First-principles data

[r²SCAN] aluminium diboride (AlB2) [P6/mmm], O on the B site, 1/36 substitution (remark: doubtful): substitutional energy = -0.26 eV
[HSE] Hf6CN [P-31c], Zr substituting for Hf, 1 in 24: substitutional energy = -0.01 eV
[r²SCAN] ScInS2 [R-3m], Cd on the In site, 1/7 substitution (remark: doubtful: the cell's symmetry or starting geometry may have kept it from a lower structure): substitutional energy = 0.77 eV
[GGA-PBEsol] In4P3As [Pmm2], S substituting for As, 1 in 4: substitutional energy = 0.05 eV
[HSE] GaAl4NAs4 [Cm], Te substituting for As (site 1 of 4), 1 in 20 (remark: doubtful: it includes the strain energy of another functional's geometry): substitutional energy = 1.00 eV
[DFT-LDA] Sc5Ni2Sn [Fmmm], Pd on the Ni site, 1/8 substitution (remark: doubtful: it includes the strain energy of another functional's geometry): substitutional energy = -0.73 eV
[r2SCAN+SOC] La2Ni3IrGe4 [Cmm2], As substituting for Ge (next to 2 Ir and 2 Ni), 1 in 12 (remark: doubtful: it includes the strain energy of another functional's geometry): substitutional energy = -0.28 eV
[r2SCAN+rVV10] monazite-type bismuth orthophosphate [P21/c], As on the P site, 1/4 substitution: substitutional energy = 4.05 eV
[rev-vdW-DF2] Mg3N2 [P63/mmc], S substituting for N (5-fold site), 1 in 28 (remark: doubtful: it includes the strain energy of another functional's geometry): substitutional energy = 1.21 eV
[HSE] MgIrNiGa [F-43m], Pd on the Ni site, 1/8 substitution (remark: doubtful: it includes the strain energy of another functional's geometry): substitutional energy = -0.84 eV
[PET-OMat-S (machine-learned potential)] TaAu4 [C2/m], Ti substituting for Ta, 1 in 6: substitutional energy = -1.59 eV
[r2SCAN+SOC] Cu3Sn [P63/mmc], Ru substituting for Cu, 1 in 18 (remark: doubtful): substitutional energy = 0.37 eV
[r²SCAN] ordered In0.5Ga0.5Sn [P4/mmm], Cd on the Ga site, 1/8 substitution (remark: doubtful: the k-mesh, or the interpolation on it, may be too coarse): substitutional energy = 0.46 eV
[MACE-MPA-0 (machine-learned potential)] SrGe2O5 [P-1], Si on the Ge site (site 1 of 3), 1/8 substitution: substitutional energy = -2.96 eV
[r²SCAN] Ga6NP3As2 [Pm], Hg substituting for Ga (site 5 of 6), 1 in 12: substitutional energy = 1.37 eV
[r²SCAN] caesium nickel fluoride (CsNiF3) [R3m], Co on the Ni site (site 1 of 2), 1/6 substitution: substitutional energy = 0.21 eV
[HSE] Hf3Zr4TiN8 [R-3m], B substituting for N (next to 3 Hf and 3 Zr), 1 in 16: substitutional energy = 2.21 eV
[r²SCAN] L12 NbIr3, Sb on the Ir site, 1/24 substitution: substitutional energy = 1.96 eV
[GGA-PBEsol] Ti2Co3Al [Cmmm], Mo on the Ti site, 1/8 substitution: substitutional energy = 1.57 eV
[r2SCAN+D3(BJ)] ordered Ba0.5Ca0.5RuO4 [P-1], Cl on the O site (4-fold site), 1/24 substitution (remark: doubtful: it includes the strain energy of another functional's geometry): substitutional energy = 0.67 eV
[MACE-MPA-0 (machine-learned potential)] δ-AuSn [P63/mmc], vanadium on the Au site, 1/16 substitution: substitutional energy = 0.89 eV
[GGA-PBEsol] W2As3 [C2/m], Li on the W site (6-fold site), 1/12 substitution: substitutional energy = 0.47 eV
[HSE] scandium monotelluride (ScTe) [P63/mmc], Pb on the Sc site, 1/16 substitution: substitutional energy = 2.63 eV
[GGA-PBEsol] CSiO4 [P21], Ga on the C site, 1/4 substitution: substitutional energy = -1.12 eV